Computed values

Q: What does r2SCAN+rVV10 give for h-BN-like Ga$_{0.75}$Sc$_{0.25}$N with 8.33% Y substitution on the cation sublattice, layers constrained to be planar (0 GPa, Ga$_{32}$Sc$_{12}$Y$_4$N$_{48}$ quasirandom supercell, single configuration) (remark: not checked against measurements)?
A: The energy relative to the wurtzite phase is 219.5 meV per formula unit.

Task: estimate the r2SCAN+rVV10 result for Sc-substituted GaN in the rocksalt structure (Sc cation-site fraction 16.7%) (0 GPa, Ga$_{40}$Sc$_8$N$_{48}$ quasirandom supercell, single configuration) (remark: this method missed its lab check).
Answer: energy relative to the wurtzite phase 610.6 meV per formula unit

Task: estimate the DFT (PBEsol) result for In-substituted Ga$_{0.75}$Sc$_{0.25}$N in the rocksalt structure (In cation-site fraction 12.5%) (0 GPa, Ga$_{30}$Sc$_{12}$In$_6$N$_{48}$ quasirandom supercell, single configuration) (remark: the same calculation in r2SCAN+rVV10 missed its lab check).
Answer: energy relative to the wurtzite phase 421.8 meV per formula unit

Task: estimate the DFT (PBEsol) result for rock salt GaN with compensating vacancies on 2.08% of the cation sites and compensating vacancies on 2.08% of the N sites (σ = 0, Ga$_{47}$N$_{47}$ supercell) (remark: the same calculation in r2SCAN+rVV10 missed its lab check).
Answer: energy relative to the wurtzite phase 749.1 meV per formula unit

Task: estimate the DFT (PBEsol) result for Lu-substituted Al$_{0.75}$Sc$_{0.25}$N in the rocksalt structure (Lu cation-site fraction 2.08%) (0 GPa, Al$_{35}$Sc$_{12}$LuN$_{48}$ quasirandom supercell, single configuration) (remark: the same calculation in r2SCAN+rVV10 missed its lab check).
Answer: energy relative to the wurtzite phase 77.8 meV per formula unit

Q: What does DFT (r2SCAN) give for h-BN-like AlN with 33.3% Lu substitution on the cation sublattice, layers constrained to be planar (0 GPa, Al$_{32}$Lu$_{16}$N$_{48}$ quasirandom supercell, single configuration) (remark: not checked against measurements)?
A: The energy relative to the wurtzite phase is 177.6 meV per formula unit.

Task: estimate the r2SCAN+rVV10 result for zinc blende GaN with Lu on 16.7% of the cation sites (stress-free, one quasi-random Ga40Lu8N48 cell) (remark: not checked against measurements).
Answer: energy relative to the wurtzite phase 39.4 meV per formula unit

Task: estimate the DFT (PBEsol) result for cubic zinc-blende AlN with 25% of the cations substituted by La (0 GPa, Al$_{36}$La$_{12}$N$_{48}$ quasirandom supercell, single configuration) (remark: not checked against measurements).
Answer: energy relative to the wurtzite phase 96.9 meV per formula unit

Task: estimate the DFT (PBEsol) result for Sc-substituted GaN in the rocksalt structure (Sc cation-site fraction 33.3%) (0 GPa, Ga$_{32}$Sc$_{16}$N$_{48}$ quasirandom supercell, single configuration) (remark: the same calculation in r2SCAN+rVV10 missed its lab check).
Answer: energy relative to the wurtzite phase 311.5 meV per formula unit

Q: What does DFT (r2SCAN) give for layered hexagonal (held flat) AlN with Ge on 12.5% of the cation sites and compensating vacancies on 4.17% of the cation sites (stress-free, one quasi-random Al40Ge6N48 cell) (remark: not checked against measurements)?
A: The energy relative to the wurtzite phase is 236.8 meV per formula unit.

Q: What does DFT (PBEsol) give for cubic zinc-blende ZnO with 4.17% of the cations substituted by Cd (0 GPa, Zn$_{46}$Cd$_2$O$_{48}$ quasirandom supercell, single configuration) (remark: not checked against measurements)?
A: The energy relative to the wurtzite phase is 14.2 meV per formula unit.

Q: What does r2SCAN+rVV10 give for h-BN-like Al$_{0.83}$Sc$_{0.17}$N with 2.08% Y substitution on the cation sublattice, layers constrained to be planar (0 GPa, Al$_{39}$Sc$_8$YN$_{48}$ quasirandom supercell, single configuration) (remark: not checked against measurements)?
A: The energy relative to the wurtzite phase is 146.7 meV per formula unit.

Task: estimate the DFT (LDA) result for Ga-substituted Al$_{0.75}$Sc$_{0.25}$N in the rocksalt structure (Ga cation-site fraction 25%) (0 GPa, Al$_{24}$Sc$_{12}$Ga$_{12}$N$_{48}$ quasirandom supercell, single configuration) (remark: the same calculation in r2SCAN+rVV10 missed its lab check).
Answer: energy relative to the wurtzite phase 198.8 meV per formula unit

Q: What does DFT (LDA) give for Y-substituted AlN in the rocksalt structure (Y cation-site fraction 4.17%) (0 GPa, Al$_{46}$Y$_2$N$_{48}$ quasirandom supercell, single configuration) (remark: the same calculation in r2SCAN+rVV10 missed its lab check)?
A: The energy relative to the wurtzite phase is 221.5 meV per formula unit.

Task: estimate the r2SCAN+rVV10 result for Lu-substituted AlN in the rocksalt structure (Lu cation-site fraction 41.7%) (0 GPa, Al$_{28}$Lu$_{20}$N$_{48}$ quasirandom supercell, single configuration) (remark: this method missed its lab check).
Answer: energy relative to the wurtzite phase 193.5 meV per formula unit

Q: What does DFT (r2SCAN) give for In-substituted AlN in the rocksalt structure (In cation-site fraction 8.33%) (0 GPa, Al$_{44}$In$_4$N$_{48}$ quasirandom supercell, single configuration) (remark: the same calculation in r2SCAN+rVV10 missed its lab check)?
A: The energy relative to the wurtzite phase is 439.3 meV per formula unit.